Simulation summary

Cd₃Ga₂GeO₈ (Cm, No. 8), neutral point defect V_{O} (site 7 of 8), 28 atoms per supercell; r²SCAN; mean outward shift of the defect site's first shell of neighbours -0.065 Å; largest shift of a host atom 0.478 Å
Mg₃Y₃Zn₂Al (P31m, No. 157), neutral point defect V_{Zn}, 27 atoms per supercell; r²SCAN; mean outward shift of the defect site's first shell of neighbours 0.019 Å; largest shift of a host atom 0.105 Å
BaAu2AlSn (P4/nmm), neutral Al vacancy, 30-atom cell; r²SCAN; mean outward shift of the defect site's first shell of neighbours -0.062 Å; largest shift of a host atom 0.592 Å
InTeI (C2/m), neutral In-on-Te antisite, 36-atom cell; r²SCAN+D3(BJ); mean outward shift of the defect site's first shell of neighbours -0.122 Å; largest shift of a host atom 1.101 Å
BeH₂ (I4̄2d, No. 122), neutral point defect V_{H}, 48 atoms per supercell; r²SCAN; mean outward shift of the defect site's first shell of neighbours 0.000 Å; largest shift of a host atom 0.266 Å
TiRhP (P31m, No. 157), neutral point defect Rh_{Ti}, 27 atoms per supercell; r²SCAN; mean outward shift of the defect site's first shell of neighbours 0.003 Å; largest shift of a host atom 0.076 Å
TiFe₄Au (F4̄3m, No. 216), neutral point defect Ti_{Au}, 24 atoms per supercell; GGA-PBEsol (remark: doubtful); mean outward shift of the defect site's first shell of neighbours -0.015 Å; largest shift of a host atom 0.038 Å
GeSi5 (P63mc), neutral Si vacancy (site 3 of 5), 48-atom cell; GGA-PBEsol (remark: doubtful: the cell, or its vacuum, may be too small for this result); mean outward shift of the defect site's first shell of neighbours 0.178 Å; largest shift of a host atom 0.839 Å